Calculated properties

compound	system	functional	remark	result
hydroxylated α-cristobalite SiO2(101) (single silanols, 4.9 OH/nm²)	reaction Y-O-H* + GaMe3 → Y-O-GaMe2* + CH4 (next cycle's ligand exchange; following O-H* + YCp3 → O-Y(C5H5)2* + CpH and then O-Y(C5H5)2* + H2O → O-Y(C5H5)(OH)* + CpH and then O-Y(C5H5)(OH)* + H2O → O-Y(OH)2* + CpH; the grafted Y is bonded to three O and one OH of the surface), computational cell spanning 1.63 nm^2	transition-state theory on rev-vdW-DF2//r²SCAN+rVV10	r2SCAN+rVV10 missed its lab check on barriers; a surface group had already gained or lost an atom, unlike in the equation; the starting fragment isn't quite the equation's	base-10 logarithm of the forward reaction rate constant (s⁻¹) from the adsorbed complex at 400 °C 4.5
β-Si3N4(0001) with 6.0 NH2 and 6.0 NH per nm²	reaction N-H* + B(OEt)3 → N-B(OEt)2* + EtOH (first ligand exchange), 1.50 nm² cell	transition-state theory on r²SCAN+rVV10	this method missed its lab check on barriers	base-10 logarithm of the forward reaction rate constant (s⁻¹) from the adsorbed complex at 100 °C -3.5; base-10 logarithm of the forward reaction rate constant (s⁻¹) from the adsorbed complex at 200 °C -0.2; base-10 logarithm of the forward reaction rate constant (s⁻¹) from the adsorbed complex at 300 °C 2.0; base-10 logarithm of the forward reaction rate constant (s⁻¹) from the adsorbed complex at 400 °C 3.5
otherwise clean Si0.5Ge0.5(001)-2×1, strained to the lattice of Si (−2.0%)	reaction AlCl2* → AlCl* + Cl* (decomposition of an adsorbed fragment; the group's Cl moves to a surface Si atom that is two bonds from its site, and its Al atom bonds to a surface Si atom that is bonded to its site) at the two atoms of one dimer (Si-AlCl2 and Si-Cl), 2.36 nm² cell	transition-state theory on r²SCAN+rVV10	this method missed its lab check on barriers; one random arrangement of the alloy; the surface rearranged as it relaxed	log10 of the rate constant in s⁻¹ at 400 °C 11.4; log10 of the rate constant in s⁻¹ at 600 °C 11.5; log10 of the rate constant in s⁻¹ at 800 °C 11.5; log10 of the rate constant in s⁻¹ at 1000 °C 11.6
H/Ge(100)-(2×1) with H-Ge-Ge-H dimers	etch step (*Ge)2GeF2 + HF(g) + NH3(g) → (*Ge)GeF3 + *GeH + NH3(g) (HF breaking the Ge-Ge back bond, with NH3 as the proton's relay; once the site has reacted with 1 HF), lateral cell size: 1.28 nm²	transition-state theory on r²SCAN+rVV10	this method missed its lab check on barriers	log10 k (k in s⁻¹, reaction from the adsorbed state, 25 °C) -11.1; log10 k (k in s⁻¹, reaction from the adsorbed state, 250 °C) -1.1; log10 k (k in s⁻¹, reaction from the adsorbed state, 600 °C) 4.3
AlN(10-10) with every surface Al capped by one NH2 and every surface N by one H	reaction N-AlMe(OiPr)* + NH2 → N-Al(OiPr)(CH2)* + NH3 (hydrogen abstraction by a radical; following N-H* + AlMe2(OiPr) → N-AlMe(OiPr)* + CH4; the grafted Al is bonded to one N and one NH2 of the surface), computational cell spanning 0.93 nm^2	transition-state theory on HSE06-D3(BJ)//r²SCAN+rVV10	not checked against measurements	base-10 logarithm of the forward reaction rate constant (s⁻¹) from the adsorbed complex at 100 °C 9.5
2×1-reconstructed silicon (001) surface passivated with hydrogen	reaction GeH3SiH3(g) + H* → SiH3* + GeH4(g) (exchange with a surface group; the molecule's Si atom gives one of its own H atoms to the leaving group, and takes the surface's) at a surface Si atom, computational cell spanning 2.36 nm^2	transition-state theory on HSE06-D3(BJ)//r²SCAN+rVV10 with a CCSD(T) cluster correction	not checked against measurements; a lower path may exist	base-10 logarithm of the forward reaction rate constant (s⁻¹) from the adsorbed complex at 800 °C 2.7; base-10 logarithm of the forward reaction rate constant (s⁻¹) from the adsorbed complex at 1000 °C 4.3
α-Al2O3(0001) bearing 5.1 terminal OH and 5.1 bridging OH per nm² (hydroxylated)	reaction O-H* + ZnEt2 → O-ZnEt* + C2H6 (first ligand exchange), computational cell spanning 1.37 nm^2	transition-state theory on rev-vdW-DF2//r²SCAN+rVV10	r2SCAN+rVV10 missed its lab check on barriers	base-10 logarithm of the forward reaction rate constant (s⁻¹) from the adsorbed complex at 100 °C 4.5; base-10 logarithm of the forward reaction rate constant (s⁻¹) from the adsorbed complex at 200 °C 6.0; base-10 logarithm of the forward reaction rate constant (s⁻¹) from the adsorbed complex at 300 °C 7.0; base-10 logarithm of the forward reaction rate constant (s⁻¹) from the adsorbed complex at 400 °C 7.7
Ge(111)-2×2 adatom surface, otherwise clean	reaction H* + H* → H2(g) (recombinative desorption) at an adatom and the nearest rest atom (Ge-H and Sn-H), 1.66 nm² simulation cell	transition-state theory on rev-vdW-DF2//r²SCAN+rVV10	r2SCAN+rVV10 missed its lab check on barriers	log10 of the rate constant in s⁻¹ at 300 °C 5.4; log10 of the rate constant in s⁻¹ at 400 °C 6.5; log10 of the rate constant in s⁻¹ at 500 °C 7.3
hydroxylated monoclinic HfO2(001), with 7.6 bridging OH per nm²	reaction O-H* + O-AlMe(OiPr)* → (O)2Al(OiPr)* + CH4 (later ligand exchange; following O-H* + AlMe2(OiPr) → O-AlMe(OiPr)* + CH4; the grafted Al is bonded to two O and one OH of the surface), 1.06 nm² cell	transition-state theory on HSE06-D3(BJ)//r²SCAN+rVV10	r2SCAN+rVV10 missed its lab check on barriers	log₁₀(k/s⁻¹) for barrier crossing at 100 °C 0.9; log₁₀(k/s⁻¹) for barrier crossing at 200 °C 3.5; log₁₀(k/s⁻¹) for barrier crossing at 300 °C 5.2; log₁₀(k/s⁻¹) for barrier crossing at 400 °C 6.3
hydroxylated ZnO(0001) (wurtzite) with 5.6 μ-OH per nm²	reaction O-H* + SnCl4 → O-SnCl3* + HCl (first ligand exchange), computational cell spanning 1.08 nm^2	transition-state theory on r²SCAN+rVV10	this method missed its lab check on barriers; other bonds change too; the polar slab has an unscreened field; the products lie above the transition state	common logarithm of the barrier-crossing rate constant in s⁻¹, starting from an intermediate, T = 100 °C -5.3; common logarithm of the barrier-crossing rate constant in s⁻¹, starting from an intermediate, T = 200 °C -1.3; common logarithm of the barrier-crossing rate constant in s⁻¹, starting from an intermediate, T = 300 °C 1.3; common logarithm of the barrier-crossing rate constant in s⁻¹, starting from an intermediate, T = 400 °C 3.2
GaN(0001) (0.75 ML NH2 + 0.25 ML NH3, occupying all Ga top sites)	etch step *Ga + *NH2 + HCl(g) + H2O(g) → *Ga-Cl + H2O(g) + NH3(g) (HCl turning NH2 into NH3, with H2O as the proton's relay), in-plane supercell area: 1.05 nm2	transition-state theory on rev-vdW-DF2//r²SCAN+rVV10	not checked against measurements; the polar slab has an unscreened field; the saddle may be that of another motion	log10 of the unimolecular rate constant in s⁻¹ at 25 °C, intermediate to transition state -1.4; log10 of the unimolecular rate constant in s⁻¹ at 250 °C, intermediate to transition state 5.7; log10 of the unimolecular rate constant in s⁻¹ at 600 °C, intermediate to transition state 9.5